Within r²SCAN, a free-standing 0.65 nm thick (11-20) film of MoP (P-6m2) (4 atomic layers, with 5.6 O atoms/nm² adsorbed in an ordered layer on the top face) (remark: magnetic here, unlike the bulk, perhaps spuriously) is found to have an adsorbate height h_O measured from the film's topmost atom of 1.34 Å and a minimum distance between adsorbed O and its nearest Mo neighbor of 1.68 Å.